DFT results

NH2- and NH-covered beta-phase Si3N4(0001) (6.0 and 6.0 per nm², respectively), C atom (in C5H4F3O2, which has no bond to the surface; bonded to O and 2 C; one of 2 alike) of reacted trifluoroacetylacetone (enol) (split into C5H4F3O2 (with no bond to the surface) and H (on N)), adsorbed at an areal density of 0.67/nm²
functional: PBEsol ΔSCF on r2SCAN+rVV10 geometries
remark: not checked against measurements; other products may be lower
core-level C 1s binding-energy shift (relative to C bonded to O and 2 C in gaseous Htfac, C-O 1.24 Å, C-C 1.41 to 1.54 Å): -2.81 eV

uncovered (110) face of tungsten, C atom (bonded to 2 H, C and Si) of intact adsorbed Si(nPr)Cl3, adsorbed at an areal density of 0.88/nm²
functional: RPBE ΔSCF on r2SCAN+rVV10 geometries
remark: not checked against measurements; at best metastable, as a reacted form is lower
core-level C 1s binding-energy shift (relative to C bonded to 2 H, C and Si in gaseous Si(nPr)Cl3, after adding the adsorbate-free surface's work function): -1.15 eV